Calculated properties

With r2SCAN+rVV10 shifted to the HSE06 gap, we obtain for ferroelectric ammonium sulfate a refractive index at 589 nm (along a) of 1.55, a refractive index at 589 nm (along b) of 1.55 and a refractive index at 589 nm (along c) of 1.56. Measurements on (NH4)2SO4 (mascagnite, Pnma) find a refractive index of 1.533.
Calculations on the lanthanum bismuth telluride La3BiTe2 (P-3m1) with r2SCAN+rVV10 yield an energy of formation of -1.67 eV per atom.
With r2SCAN+rVV10, we obtain for the potassium scandium uranium telluride K2ScUTe4 (P2/m) a mean electron mass of 0.54 electron masses.
With r²SCAN, we obtain for the Sr-Y-Cu compound SrYCu2 (P4/mmm) a nearest neighbours (Cu–Cu) of 2.79 Å, a nearest neighbours (Y–Cu) of 2.91 Å and a nearest neighbours (Sr–Cu) of 3.39 Å.
With r²SCAN, we obtain for the Hf-Zr-In compound Hf4ZrIn (C2/m) an electrons per atom (filled shells, In 5p) of 2.5 and a band centre from the Fermi level (filled shells, In 5p) of -2.59 eV.
Calculations on Ca2ScPuO6 (P21/c) with r2SCAN shifted to the HSE06 gap yield an onset of direct absorption at 1 per μm of 3.20 eV, a theoretical onset above band gap of 0.08 eV, an onset of direct absorption at 10 per μm of 5.12 eV, a direct absorption at 589 nm of 0.00 per μm and an efficiency of an ideal solar cell 0.5 μm thick by direct absorption of 1.6 %.
With r2SCAN+rVV10, we obtain for K2MgSiSe4 (I-42m) a mean Bader charge (K) of 0.80 e, a mean Bader charge (Mg) of 1.65 e, a mean Bader charge (Si) of 2.17 e and a mean Bader charge (Se) of -1.36 e.
With r2SCAN with spin–orbit coupling, we obtain for the lithium silver lead bromide LiAgPbBr4 (Imma) a valence spin splitting of 0.00 meV, a valence spin splitting coefficient α of 0.00 eV Å, a conduction spin splitting of 0.00 meV and a conduction spin splitting coefficient α of 0.00 eV Å.